Relaxed structures from a DFT study of these cases:
- cleavage on the (0001) plane of GaSe (P63/mmc); β-GaS-type structure
- the (0001) surface of GaSe (P63/mmc); β-GaS-type structure, cut between atomic planes 3.31 Å apart, with Se outermost on both sides

They can include metastable forms, forms that only their symmetry keeps from distorting, and reference structures, such as a clean host or a free molecule. Many lattices were held, and may come from another functional. Learned potentials proposed many of the starting structures, and made any amorphous part.

The crystal (GaSe), relaxed in r2SCAN+rVV10 with the lattice free:
{"group": "P6_3/mmc", "cell": {"a": 3.757, "c": 16.117}, "sites": [["Ga", "4f", "1/3", "2/3", 0.1745], ["Se", "4f", "1/3", "2/3", 0.6026]]}

A slab (4 Ga and 4 Se atoms), relaxed in r2SCAN+rVV10 with the first 2 atoms held:
8
Lattice="3.7569 0 0 1.8784 3.2536 0 0 0 25.3" pbc="T T F"
Se 1.879 1.085 11.002
Se 3.757 2.169 14.309
Se 1.9 1.072 6.25
Ga 3.78 2.156 7.408
Ga 3.76 2.167 9.842
Ga 1.876 1.086 15.47
Ga 1.856 1.098 17.903
Se 3.736 2.181 19.062

The crystal (GaSe), relaxed in rev-vdW-DF2 with the lattice free:
{"group": "P6_3/mmc", "cell": {"a": 3.799, "c": 16.322}, "sites": [["Ga", "4f", "1/3", "2/3", 0.1747], ["Se", "4f", "1/3", "2/3", 0.6027]]}
